Calculated properties

compound & symmetry & case & functional & remark & result \\
\hline
WNb₂TaS₈ & Imm2 & neutral Ta on the Nb site (Ta_{Nb}), 24-atom host supercell, chemical potentials taken from the elemental phases & HSE06+D3(BJ) & doubtful: it includes the strain energy of another functional's geometry & defect formation energy -0.22 eV \\
hafnium ditelluride & R3̄m & - & rev-vdW-DF2 & - & atomic volume 30.9 Å^3/atom \\
TaNb7N4 & P3m1 & neutral N vacancy (site 1 of 4), 48-atom cell, from the pure elements & SevenNet-0 (machine-learned potential) & - & defect formation energy 2.36 eV \\
Ti₄C₂GeSn & P6̄m2 & - & r²SCAN+rVV10 & - & theoretical electronic band gap 0.00 eV \\
GaZn₃Cu & Cmcm & (100) surface plane, thickness t = 6.4 Å & MS1 & - & work function φ 4.54 eV \\
Al₄Ga₄Te₃Se₅ & P3m1 & neutral Te vacancy (V_{Te}) (site 2 of 3), 48-atom host supercell, chemical potentials taken from the elemental phases & r²SCAN+D3(BJ) & - & defect formation energy 2.19 eV \\
Y2Ga4ScAlN8 & Amm2 & - & HSE06 & - & photon energy at which the absorption coefficient reaches 10 μm⁻¹ 4.242 eV; optical reflectivity at a wavelength of 589 nm 16.62 %; refractive index at 589 nm 2.377; k at 589 nm 0.000; refractive index at 193 nm 2.710; k at 193 nm 1.541 \\
HfPt2Cu & Pmmn & - & r2SCAN & - & theoretical electronic band gap 0.00 eV \\
Zr₃S₅Te & P31m & - & rVV10 & - & hole conductivity effective mass (directional harmonic mean) 0.576 m_e; Hill shear modulus 20.78 GPa; Young's modulus E in the Hill approximation 51.42 GPa; single-crystal elastic constant C11 112.8 GPa; single-crystal elastic constant C12 23.40 GPa \\
wadsleyite (magnesium orthosilicate) & - & Pt atom occupying a Si lattice site (Pt_{Si}), site fraction 1/8 & PBEsol & - & net spin magnetisation per cell 2 μ_B; max. atomic spin moment ms 0.760 μ_B \\
NbTi₅ & Amm2 & (010) surface plane, thickness t = 8.2 Å & r2SCAN & - & work function φ 3.35 eV \\
FeNbP & Pnma & (010) surface plane, thickness t = 5.3 Å & LDA & doubtful: it includes the strain energy of another functional's geometry & surface energy 3.48 J/m² \\
Ga₄P₂AsSb & P222₁ & Ge atom occupying a P lattice site (Ge_{P}) (site 1 of 2), site fraction 1/8 & HSE06 & - & theoretical HOMO-LUMO energy gap ΔEHL 0.000 eV; max. atomic spin moment ms 0.185 μ_B \\
Sc2CoGa & - & (110) film, about 9 Å thick & r2SCAN & not the ground state & theoretical electronic band gap 0.00 eV \\
FeMnCaGe₂ & I4̄m2 & (100) surface plane, thickness t = 5.8 Å & PBEsol+DMFT & - & theoretical electronic band gap 0.00 eV \\
Al₆Ni & R3̄ & (101̄0) surface plane, thickness t = 10.5 Å & r2SCAN & - & surface energy 1.12 J/m² \\